Computed values

Compound  Space group  Case  expt.  Method  Result
HfGaGe  Cmcm, No. 63  -  -  DFT (r2SCAN)  net magnetization 0.00 μB/atom
DyAlO3  Pnma  -  formation enthalpy = -1794.6 kJ/mol (perovskite, 298 K)  r2SCAN+rVV10  heat of formation -3.74 eV atom⁻¹
stannite Ag2CdGeSe4  I-42m  -  -  hybrid DFT (HSE06)  300 K lattice thermal conductivity (LTC) along a from the Peierls–Boltzmann equation using HSE06 0.95 W/(m K); κ_ph,b (300 K, HSE06 BTE) 0.95 W/(m K); lattice part of the thermal conductivity parallel to c at 300 K (Boltzmann transport theory, HSE06 hybrid DFT) 0.86 W/(m K); cutoff MFP giving half of the total lattice thermal conductivity at 300 K by the BTE with the HSE06 hybrid functional 34.1 nm; average isotopically pure lattice thermal conductivity at 300 K (BTE, HSE06) 0.93 W/(m K); four-phonon scattering rate normalized to the total rate for heat-carrying phonons at 300 K (BTE at the HSE06 level) 30.1 %
Mg2ZnN2  I4/mmm  -  -  hybrid DFT (HSE06)  V/N 11.9 Å3/atom
Y2IrO6  P2_1/c, No. 14  -  -  Boltzmann equation in r2SCAN  ratio of coherence conductivity κ_c to total lattice thermal conductivity κ_L at 300 K (BTE with the r2SCAN functional) 8.67 %; average relative linewidth ⟨Γ/ω⟩ at 300 K from the r2SCAN phonon Boltzmann equation 2.71 %
Zr3Ni3Sb4  I-43d, No. 220  -  -  DFT (r2SCAN)  net magnetization 0.00 μB/atom
Sr4GaSn3  Amm2, No. 38  -  -  r2SCAN, with independent particles  k (film, λ = 193 nm) 1.66; film n at 193 nm 1.09
SrGaSn  P63/mmc  -  -  rev-vdW-DF2  heat of formation -0.60 eV atom⁻¹
MnCoGa  P3m1, No. 156  start: r²SCAN  -  G₀W₀@r2SCAN  inelastic lifetime τ of 2 eV electrons in the G0W0 approximation 4.3 fs; G₀W₀ IMFP for 2 eV electrons 0.9 nm; inelastic lifetime τ of 2 eV holes in the G0W0 approximation 4.3 fs; hole IMFP at 2 eV (G0W0) 0.5 nm; G₀W₀ IMFP for 5 eV electrons 1.0 nm; G₀W₀ majority-to-minority electron IMFP ratio λ↑/λ↓ at 2 eV 0.87
Mn5Co6Ga  P-3m1  (01-12) surface  -  DFT (r2SCAN)  surface energy σ 2.48 J m⁻²
Hf6PtSb2  P-62m, No. 189  -  -  the Boltzmann equation for a metal (on r2SCAN's electron-phonon coupling, with PBEsol's spin-orbit correction)  electron λ_mfp (300 K, r2SCAN, any SOC correction applied) 4.8 nm; r2SCAN electron-phonon resistivity at 300 K, SOC-corrected where applicable 42.69 μΩ-cm; electrical resistivity of a square nanowire 8 nm wide at 300 K (r2SCAN, with any SOC correction) 19.7 μΩ-cm; τ_Drude (300 K, r2SCAN, SOC-corrected where applicable) 10.0 fs; resistivity anisotropy ρ_max/ρ_min 11.84; phonon-limited resistivity along the most conductive direction at 300 K 16.63 μΩ-cm
C16 Zr2Ni  I4/mcm  -  -  DFT (r2SCAN)  ratio of the second-largest to the largest principal plasma energy 1; flat-surface solar absorptance 34 %; luminous transmittance in daylight (200 nm film) 0.00 %; localized surface plasmon resonance quality factor −ε_1/ε_2 at 555 nm 0.44; reflectance R at λ = 555 nm 62 %; reflectance difference between polarizations at 555 nm 11 points
MnZnGa  P6_3/mmc, No. 194  -  -  r2SCAN+rVV10  maximum local magnetic moment 3.68 μB; saturation magnetization 0.00 T; absolute DOS spin polarization at E_F 0.00 %; energy advantage of parallel spin alignment over the best alternative arrangement -46 meV per magnetic atom
K2NaAlAs2  Ibam, No. 72  -  -  Boltzmann equation in r2SCAN+rVV10  ratio of coherence conductivity κ_c to total lattice thermal conductivity κ_L at 300 K (BTE with the r2SCAN functional) 5.00 %; highest-to-lowest directional ratio of lattice thermal conductivity κ_l at 300 K obtained by solving the BTE with r2SCAN force constants 2.42; κ_lat along the lowest-conductivity axis (T = 300 K, BTE, r²SCAN) 1.42 W/(m K); average relative linewidth ⟨Γ/ω⟩ at 300 K from the r2SCAN phonon Boltzmann equation 1.50 %; direction-averaged lattice thermal conductivity κ_L at 300 K from dispersion-corrected r2SCAN 2.39 W/(m K)
Mn3Fe(001) surface  Pmmm, No. 47  -  -  DFT (r2SCAN)  surface energy σ 1.74 J m⁻²
caesium difluorophosphate (CsPO2F2)  Pnma, No. 62  -  -  DFT (r2SCAN)  calculated density 3.39 g/cm³; E_hull (compound itself excluded from the hull) -3 meV/atom; cohesive energy 4.62 eV atom⁻¹